LiIrSn₂ (space group Fm3̄m, #225) (wavelength: 633, thickness: 10) was studied in DFT-PBEsol, where its chroma in the L*a*b* color space equals 5, its solar absorptivity of a planar surface equals 47 %, its light transmittance τv of a layer of thickness 10 nm under daylight illumination equals 22 %, its width of the photon-energy range with indefinite permittivity equals 0.00 eV, its reflectance difference between polarizations at 633 nm equals 0 points and its spectrally averaged (400–700 nm) volume-normalised absorption of a small nanosphere in water equals 10.5 μm² per μm³.
YIr₃C (space group Pm3̄m, #221) (wavelength: 633, thickness: 10) was studied in DFT-PBEsol, where its chroma in the L*a*b* color space equals 6, its solar absorptivity of a planar surface equals 49 %, its VLT of a 10 nm film equals 15 % and its width of the photon-energy range with indefinite permittivity equals 0.00 eV.
BaPtGa (space group Pnma, #62) (wavelength: 633, thickness: 10) was studied in DFT-PBE, where its chroma in the L*a*b* color space equals 5, its solar absorptivity of a planar surface equals 43 %, its VLT of a 10 nm film equals 32 % and its width of the photon-energy range with indefinite permittivity equals 0.00 eV.
W4Mo (space group I4/m) (wavelength: 633, thickness: 10) was studied in DFT (r2SCAN), where its chroma in the L*a*b* color space equals 3, its solar absorptivity of a planar surface equals 38 %, its VLT of a 10 nm film equals 16 % and its width of the photon-energy range with indefinite permittivity equals 0.00 eV.
Within DFT-PBEsol, Sr₂PdSiC₆ (space group R3m, #160) (wavelength: 800, thickness: 10) is found to have a chroma in the L*a*b* color space of 22, a solar absorptivity of a planar surface of 43 %, a light transmittance τv of a layer of thickness 10 nm under daylight illumination of 61 %, a width of the photon-energy range with indefinite permittivity of 0.83 eV and a reflectance difference between polarizations at 800 nm of 49 points.
YSiI (space group P3̄m1, #164) (wavelength: 633, thickness: 10) was studied in DFT-PBE, where its chroma in the L*a*b* color space equals 9, its solar absorptivity of a planar surface equals 53 %, its VLT of a 10 nm film equals 64 % and its width of the photon-energy range with indefinite permittivity equals 1.43 eV.
BaCd₂Pb₂ (space group I4/mmm, #139) (wavelength: 532, thickness: 10) was studied in DFT-PBEsol, where its chroma in the L*a*b* color space equals 5, its solar absorptivity of a planar surface equals 36 %, its light transmittance τv of a layer of thickness 10 nm under daylight illumination equals 26 %, its width of the photon-energy range with indefinite permittivity equals 0.00 eV and its reflectance difference between polarizations at 532 nm equals 8 points.
Na2InPb (space group Pmmm) (wavelength: 633, thickness: 10) was studied in DFT-PBEsol, where its chroma in the L*a*b* color space equals 18, its solar absorptivity of a planar surface equals 19 %, its light transmittance τv of a layer of thickness 10 nm under daylight illumination equals 42 %, its width of the photon-energy range with indefinite permittivity equals 0.28 eV and its reflectance difference between polarizations at 633 nm equals 52 points.
Within DFT (r2SCAN), LiPd2H (space group P-3m1) (wavelength: 633, thickness: 10) is found to have a chroma in the L*a*b* color space of 3, a solar absorptivity of a planar surface of 38 %, a light transmittance τv of a layer of thickness 10 nm under daylight illumination of 38 %, a width of the photon-energy range with indefinite permittivity of 0.00 eV and a reflectance difference between polarizations at 633 nm of 11 points.
SrCd4Al (space group Cmmm) (wavelength: 532, thickness: 10) was studied in DFT-PBEsol, where its chroma in the L*a*b* color space equals 1, its solar absorptivity of a planar surface equals 29 %, its light transmittance τv of a layer of thickness 10 nm under daylight illumination equals 18 %, its width of the photon-energy range with indefinite permittivity equals 0.00 eV and its reflectance difference between polarizations at 532 nm equals 10 points.
Within DFT-PBEsol, CaYPtZn (space group F-43m) (wavelength: 633, thickness: 10) is found to have a chroma in the L*a*b* color space of 2, a solar absorptivity of a planar surface of 39 %, a VLT of a 10 nm film of 52 % and a width of the photon-energy range with indefinite permittivity of 0.00 eV.
WRePt2 (space group P4/mmm) (wavelength: 633, thickness: 10) was studied in DFT-PBE, where its chroma in the L*a*b* color space equals 1, its solar absorptivity of a planar surface equals 34 %, its light transmittance τv of a layer of thickness 10 nm under daylight illumination equals 13 %, its width of the photon-energy range with indefinite permittivity equals 0.00 eV, its reflectance difference between polarizations at 633 nm equals 7 points and its spectrally averaged (400–700 nm) volume-normalised absorption of a small nanosphere in water equals 9.2 μm² per μm³.
SrZrWN₃ (space group P3m1, #156) (wavelength: 633, thickness: 10) was studied in DFT-PBEsol, where its chroma in the L*a*b* color space equals 22, its solar absorptivity of a planar surface equals 51 %, its VLT of a 10 nm film equals 30 % and its width of the photon-energy range with indefinite permittivity equals 0.00 eV.
Within DFT (r2SCAN), ZrCuGeP (space group P4/nmm, #129) (wavelength: 633, thickness: 10) is found to have a chroma in the L*a*b* color space of 2, a solar absorptivity of a planar surface of 47 %, a light transmittance τv of a layer of thickness 10 nm under daylight illumination of 23 %, a width of the photon-energy range with indefinite permittivity of 0.00 eV and a reflectance difference between polarizations at 633 nm of 3 points.
Within r2SCAN+rVV10, SrMg₂Cd₂ (space group I4/mmm, #139) (wavelength: 282, thickness: 10) is found to have a chroma in the L*a*b* color space of 11, a solar absorptivity of a planar surface of 26 %, a light transmittance τv of a layer of thickness 10 nm under daylight illumination of 38 %, a width of the photon-energy range with indefinite permittivity of 0.00 eV and a reflectance difference between polarizations at 282 nm of 3 points.
Within DFT (r2SCAN), In₃NbS₂ (space group P6̄m2, #187) (wavelength: 886, thickness: 10) is found to have a chroma in the L*a*b* color space of 3, a solar absorptivity of a planar surface of 30 %, a VLT of a 10 nm film of 38 % and a width of the photon-energy range with indefinite permittivity of 0.00 eV.
Li₂IrPt (space group Imm2, #44) (wavelength: 633, thickness: 10) was studied in DFT (r2SCAN), where its chroma in the L*a*b* color space equals 1, its solar absorptivity of a planar surface equals 40 %, its VLT of a 10 nm film equals 32 % and its width of the photon-energy range with indefinite permittivity equals 0.98 eV.
epsilon1-copper germanide (wavelength: 633, thickness: 10) was studied in DFT-PBE, where its chroma in the L*a*b* color space equals 2, its solar absorptivity of a planar surface equals 32 %, its light transmittance τv of a layer of thickness 10 nm under daylight illumination equals 18 %, its width of the photon-energy range with indefinite permittivity equals 0.00 eV and its reflectance difference between polarizations at 633 nm equals 2 points.
ZrAsS (space group P4/nmm, #129) (wavelength: 633, thickness: 10) was studied in DFT-PBE, where its chroma in the L*a*b* color space equals 1, its solar absorptivity of a planar surface equals 48 %, its VLT of a 10 nm film equals 32 % and its width of the photon-energy range with indefinite permittivity equals 0.58 eV.
BaMg₃Te (space group P6̄m2, #187) (wavelength: 532, thickness: 10) was studied in DFT-PBEsol, where its chroma in the L*a*b* color space equals 6, its solar absorptivity of a planar surface equals 43 %, its light transmittance τv of a layer of thickness 10 nm under daylight illumination equals 38 %, its width of the photon-energy range with indefinite permittivity equals 0.00 eV and its reflectance difference between polarizations at 532 nm equals 11 points.
Within DFT-PBEsol, TaVP (space group I4/mmm, #139) (wavelength: 450, thickness: 10) is found to have a chroma in the L*a*b* color space of 2, a solar absorptivity of a planar surface of 39 %, a light transmittance τv of a layer of thickness 10 nm under daylight illumination of 14 %, a width of the photon-energy range with indefinite permittivity of 0.00 eV and a reflectance difference between polarizations at 450 nm of 3 points.
BaMg₃Cd₂ (space group P6/mmm, #191) (wavelength: 800, thickness: 10) was studied in DFT-PBEsol, where its chroma in the L*a*b* color space equals 2, its solar absorptivity of a planar surface equals 28 %, its light transmittance τv of a layer of thickness 10 nm under daylight illumination equals 27 %, its width of the photon-energy range with indefinite permittivity equals 0.00 eV and its reflectance difference between polarizations at 800 nm equals 2 points.
Within DFT-PBEsol, NiPdSb₂ (space group P3̄m1, #164) (wavelength: 300, thickness: 10) is found to have a chroma in the L*a*b* color space of 12, a solar absorptivity of a planar surface of 33 %, a light transmittance τv of a layer of thickness 10 nm under daylight illumination of 30 %, a width of the photon-energy range with indefinite permittivity of 0.00 eV and a reflectance difference between polarizations at 300 nm of 0 points.
Li3Hg (space group P63/mmc) (wavelength: 300, thickness: 10) was studied in DFT-PBE, where its chroma in the L*a*b* color space equals 2, its solar absorptivity of a planar surface equals 14 %, its VLT of a 10 nm film equals 46 % and its width of the photon-energy range with indefinite permittivity equals 0.00 eV.
Within DFT-PBEsol, PtAsS (space group P213) (wavelength: 633, thickness: 200) is found to have a chroma in the L*a*b* color space of 7, a solar absorptivity of a planar surface of 52 %, a light transmittance τv of a layer of thickness 200 nm under daylight illumination of 0.0 %, a width of the photon-energy range with indefinite permittivity of 0.00 eV and a reflectance difference between polarizations at 633 nm of 0 points.
Within DFT (r2SCAN), Ca₃La₂Zn₅Se₄ (space group R3̄m, #166) (wavelength: 633, thickness: 10) is found to have a chroma in the L*a*b* color space of 9, a solar absorptivity of a planar surface of 58 %, a light transmittance τv of a layer of thickness 10 nm under daylight illumination of 44 %, a width of the photon-energy range with indefinite permittivity of 0.00 eV and a reflectance difference between polarizations at 633 nm of 13 points.
Within DFT-PBEsol, Y2TcRu2Al (space group C2/m) (wavelength: 450, thickness: 10) is found to have a chroma in the L*a*b* color space of 2, a solar absorptivity of a planar surface of 35 %, a light transmittance τv of a layer of thickness 10 nm under daylight illumination of 19 %, a width of the photon-energy range with indefinite permittivity of 0.00 eV and a reflectance difference between polarizations at 450 nm of 9 points.
SrYSn₆ (space group P4/mmm, #123) (wavelength: 633, thickness: 10) was studied in DFT-PBE, where its chroma in the L*a*b* color space equals 4, its solar absorptivity of a planar surface equals 22 %, its VLT of a 10 nm film equals 21 % and its width of the photon-energy range with indefinite permittivity equals 0.00 eV.
Within DFT-PBE, Ca2AuIn (space group Fm-3m) (wavelength: 633, thickness: 10) is found to have a chroma in the L*a*b* color space of 4, a solar absorptivity of a planar surface of 31 %, a light transmittance τv of a layer of thickness 10 nm under daylight illumination of 45 %, a width of the photon-energy range with indefinite permittivity of 0.00 eV and a reflectance difference between polarizations at 633 nm of 0 points.
Within r2SCAN+rVV10, BaCu (space group P6₃/mmc, #194) is found to have a chroma in the L*a*b* color space of 16, a CIELAB lightness of 80, an a* value of 4, a b* color value (+ yellow, − blue) of 16, a minimum plasma energy over polarizations of 2.70 eV and a solar absorptivity of a planar surface of 41 %.
Mg₂Al (space group P6̄2m, #189) (wavelength: 532, thickness: 10) was studied in DFT-PBE, where its chroma in the L*a*b* color space equals 1, its solar absorptivity of a planar surface equals 14 %, its light transmittance τv of a layer of thickness 10 nm under daylight illumination equals 16 %, its width of the photon-energy range with indefinite permittivity equals 0.00 eV and its reflectance difference between polarizations at 532 nm equals 2 points.
zirconium tribromide (space group P6₃/mcm, #193) was studied in r2SCAN+D4, where its chroma in the L*a*b* color space equals 21, its CIELAB lightness equals 41, its a* value equals 21, its b* color value (+ yellow, − blue) equals 3, its spectral reflectance at 633 nm equals 28 % and its solar absorptivity of a planar surface equals 72 %.